DFT results

With r²SCAN+rVV10, we obtain for Br5Cs2OPa [I4mm] a number of 5p electrons per cesium atom in filled states of 6.0, a normalized first moment of the occupied Cs 5p projected density of states about the VBM of -6.51 eV, a number of 6d electrons per protactinium atom in filled states of 1.9, a normalized first moment of the occupied Pa 6d projected density of states about the VBM of -2.22 eV, a number of 5f electrons per protactinium atom in filled states of 1.6 and a normalized first moment of the occupied Pa 5f projected density of states about the VBM of -1.14 eV.
With DFT-r2SCAN, we obtain for Pd3GeAs [Pmc21] a number of 4s electrons per arsenic atom in filled states of 1.7, an EF-referenced center of mass of the occupied As 4s partial DOS of -11.32 eV, a number of 4p electrons per arsenic atom in filled states of 3.4 and an EF-referenced center of mass of the occupied As 4p partial DOS of -3.74 eV.
With r²SCAN+U+rVV10, we obtain for Cl8Fe2Fr [C2/m] a number of 3d electrons per iron atom in filled states of 5.8, an EF-referenced center of mass of the occupied Fe 3d partial DOS of -5.19 eV, a number of 3p electrons per chlorine atom in filled states of 5.5 and an EF-referenced center of mass of the occupied Cl 3p partial DOS of -1.45 eV.
Calculations on C8H9N3O [P-1] with r²SCAN+rVV10 yield a number of 2p electrons per carbon atom in filled states of 2.6, a normalized first moment of the occupied C 2p projected density of states about the VBM of -5.65 eV, a number of 1s electrons per hydrogen atom in filled states of 0.6, a normalized first moment of the occupied H 1s projected density of states about the VBM of -5.80 eV, a number of 2p electrons per oxygen atom in filled states of 4.7 and a normalized first moment of the occupied O 2p projected density of states about the VBM of -3.74 eV.
With DFT-r2SCAN, we obtain for CeGa3Y [Cmcm] a number of 5d electrons per cerium atom in filled states of 2.1, an EF-referenced center of mass of the occupied Ce 5d partial DOS of -1.74 eV, a number of 4f electrons per cerium atom in filled states of 1.1, an EF-referenced center of mass of the occupied Ce 4f partial DOS of -0.33 eV, a number of 4d electrons per yttrium atom in filled states of 1.9 and an EF-referenced center of mass of the occupied Y 4d partial DOS of -1.60 eV.
With DFT-r2SCAN, we obtain for CoGa5Sc3 [Amm2] a number of 4p electrons per gallium atom in filled states of 2.4 and an EF-referenced center of mass of the occupied Ga 4p partial DOS of -3.15 eV.
With DFT-r2SCAN, we obtain for Bi3O7Pd [C2221] a number of 2p electrons per oxygen atom in filled states of 4.9 and an EF-referenced center of mass of the occupied O 2p partial DOS of -3.48 eV.
With r²SCAN+rVV10, we obtain for Br6SnTl2Zn [R-3] a number of 6s electrons per thallium atom in filled states of 2.0, a normalized first moment of the occupied Tl 6s projected density of states about the VBM of -4.13 eV, a number of 6p electrons per thallium atom in filled states of 0.8, a number of 3d electrons per zinc atom in filled states of 10, a normalized first moment of the occupied Zn 3d projected density of states about the VBM of -6.60 eV and a number of 5s electrons per tin atom in filled states of 1.9.
Calculations on AgAl2Au4Mn [R-3m] with DFT-r2SCAN yield a number of 3p electrons per aluminum atom in filled states of 2.7 and an EF-referenced center of mass of the occupied Al 3p partial DOS of -4.17 eV.
Calculations on CuO8SmW2 [P-1] with DFT-r2SCAN yield a number of 5d electrons per samarium atom in filled states of 1.1, a normalized first moment of the occupied Sm 5d projected density of states about the VBM of -5.45 eV, a number of 3d electrons per copper atom in filled states of 9.7, a normalized first moment of the occupied Cu 3d projected density of states about the VBM of -0.85 eV, a number of 5d electrons per tungsten atom in filled states of 3.1 and a normalized first moment of the occupied W 5d projected density of states about the VBM of -6.40 eV.
With DFT-r2SCAN, we obtain for Ba3CdIrO6 [R-3c] a number of 5p electrons per barium atom in filled states of 5.9, a normalized first moment of the occupied Ba 5p projected density of states about the VBM of -12.30 eV, a number of 4d electrons per cadmium atom in filled states of 9.9, a normalized first moment of the occupied Cd 4d projected density of states about the VBM of -8.23 eV, a number of 5d electrons per iridium atom in filled states of 6.7 and a normalized first moment of the occupied Ir 5d projected density of states about the VBM of -3.45 eV.
With DFT-r2SCAN, we obtain for Au6AlGe2 [C2/m] a number of 5d electrons per gold atom in filled states of 9.7, an EF-referenced center of mass of the occupied Au 5d partial DOS of -4.81 eV, a number of 3p electrons per aluminum atom in filled states of 2.3, an EF-referenced center of mass of the occupied Al 3p partial DOS of -4.67 eV, a number of 4s electrons per germanium atom in filled states of 1.7 and an EF-referenced center of mass of the occupied Ge 4s partial DOS of -8.31 eV.
Calculations on AuCo2Si4 [R-3m] with DFT-r2SCAN yield a number of 3d electrons per cobalt atom in filled states of 8.1, an EF-referenced center of mass of the occupied Co 3d partial DOS of -2.21 eV, a number of 5d electrons per gold atom in filled states of 9.5, an EF-referenced center of mass of the occupied Au 5d partial DOS of -4.99 eV, a number of 3p electrons per silicon atom in filled states of 2.8 and an EF-referenced center of mass of the occupied Si 3p partial DOS of -4.39 eV.
Calculations on AuFe4Zr [F-43m] with DFT-r2SCAN yield a number of 4d electrons per zirconium atom in filled states of 3.3, an EF-referenced center of mass of the occupied Zr 4d partial DOS of -2.48 eV, a number of 3d electrons per iron atom in filled states of 6.8, an EF-referenced center of mass of the occupied Fe 3d partial DOS of -2.48 eV, a number of 5d electrons per gold atom in filled states of 9.6 and an EF-referenced center of mass of the occupied Au 5d partial DOS of -5.20 eV.
Calculations on C20H22B2N2O14 [P-1] with r²SCAN+rVV10 yield a number of 2p electrons per oxygen atom in filled states of 4.8, a normalized first moment of the occupied O 2p projected density of states about the VBM of -3.15 eV, a number of 2p electrons per nitrogen atom in filled states of 3.5 and a normalized first moment of the occupied N 2p projected density of states about the VBM of -6.12 eV.
With r²SCAN+U+rVV10, we obtain for Ge3I8Mn [R-3m] a number of 3d electrons per manganese atom in filled states of 5.2, a normalized first moment of the occupied Mn 3d projected density of states about the VBM of -4.08 eV, a number of 4s electrons per germanium atom in filled states of 2.0, a normalized first moment of the occupied Ge 4s projected density of states about the VBM of -6.45 eV, a number of 4p electrons per germanium atom in filled states of 1.9 and a number of 5p electrons per iodine atom in filled states of 5.2.